formula & case & functional & remark & result \\
\hline
bare Cu(111) surface & reaction Co(iPr-amd)2 → C16H33CoN4* + H* (by C-H scission; Co(iPr-amd)2 = bis(N,N'-diisopropylacetamidinato)cobalt), supercell area of 1.48 nm² & r2SCAN+rVV10 & this method missed its lab check on barriers & E_TS relative to the separated reactants -1.16 eV \\
bare TiN(100) surface & reaction Mo(CO)6 → Mo(CO)5* + CO* at a full inhibitor layer of methanesulfonic acid (bound by MeSO3H → CH3SO3* + ½ H2; 5.6 per nm²), supercell area of 1.78 nm² & rev-vdW-DF2//r2SCAN+rVV10 & not checked against measurements; from a constrained structure, not a true saddle; its electronic state is in doubt & E_TS relative to the separated reactants 6.98 eV; activation energy from the adsorbed state 7.27 eV; change in transition-state energy on inhibition, inhibited minus uninhibited, most favourable site on each surface 7.55 eV \\
OH-terminated amorphous SiO₂ (4.1 OH nm⁻²) & reaction O-H* + Ru(tmm)(CO)3 → O-Ru(CO)3(tmm·H)* (Ru(tmm)(CO)3 = tricarbonyl(trimethylenemethane)ruthenium) at a full inhibitor layer of (dimethylamino)dimethyl(octyl)silane (bound by SiMe2(nOct)(NMe2) + H* → SiC10H23* + C2H7N; 2.8 per nm²), supercell area of 1.45 nm² & rev-vdW-DF2//r2SCAN+rVV10 & not checked against measurements; from a constrained structure, not a true saddle; one patch of a glass that a learned potential made; the slab has a lower form & E_TS relative to the separated reactants 3.77 eV; activation energy from the adsorbed state 4.46 eV; change in transition-state energy on inhibition, inhibited minus uninhibited, most favourable site on each surface 3.53 eV \\
bare Ru(0001) surface & reaction Ru(acac)3 → Ru(acac)2* + acac* (Ru(acac)3 = tris(acetylacetonato)ruthenium) at a full inhibitor layer of bis(dimethylamino)dimethylsilane (bound by SiMe2(NMe2)2 → SiC6H17N2* + ½ H2; 1.9 per nm²), less one molecule per cell,, supercell area of 1.57 nm² & r2SCAN+rVV10 & not checked against measurements; the top may be a constrained point on the way into the layer & E_TS relative to the separated reactants -0.09 eV; change in transition-state energy on inhibition, inhibited minus uninhibited, most favourable site on each surface 3.91 eV \\
OH-terminated amorphous Al₂O₃ (7.2 OH nm⁻²) & reaction O-H* + WOCl4 → O-WOCl3* + HCl at a full inhibitor layer of aniline (bound by aniline + OH* → C6H6N* + H2O; 4.5 per nm²), less one molecule per cell,, supercell area of 1.11 nm² & r2SCAN+rVV10 & not checked against measurements; from a constrained structure, not a true saddle; one patch of a glass that a learned potential made; the slab has a lower form; the true top may be higher & E_TS relative to the separated reactants 1.31 eV; activation energy from the adsorbed state 2.06 eV; change in transition-state energy on inhibition, inhibited minus uninhibited, most favourable site on each surface 2.68 eV \\
OH-terminated wurtzite ZnO(0001) with a bridging hydroxyl density of 5.6 nm⁻² & reaction HfCl4 → HfCl3* + Cl* at a full inhibitor layer of (dimethylamino)trimethylsilane (bound by SiMe3(NMe2) + H* → SiC3H9* + C2H7N; 2.8 per nm²), supercell area of 1.44 nm² & optB88-vdW//r2SCAN+rVV10 & not checked against measurements; the polar slab has an unscreened field & E_TS relative to the separated reactants 0.75 eV; activation energy from the adsorbed state 1.19 eV \\
bare W(110) & reaction Si2Cl6 → Si(SiCl3)Cl2* + Cl* at a full inhibitor layer of aniline (bound by aniline → C6H6N* + ½ H2; 2.7 per nm²), less one molecule per cell,, 1.48 nm² cell & rev-vdW-DF2//r2SCAN+rVV10 & not checked against measurements; other bonds change too & E_TS relative to the separated reactants -3.00 eV; change in transition-state energy on inhibition, inhibited minus uninhibited, most favourable site on each surface -2.44 eV; reaction energy with the products still adsorbed, referenced to the separated reactants -3.05 eV \\
(2×1)-O/Mo(110) with 1/2 ML of O at 3-fold sites & reaction MoO2Cl2 → MoOCl2* + O*, supercell area of 1.12 nm² & rev-vdW-DF2//r2SCAN+rVV10 & r2SCAN+rVV10 missed its lab check on barriers; a higher saddle may lie on the way & E_TS relative to the separated reactants -1.84 eV \\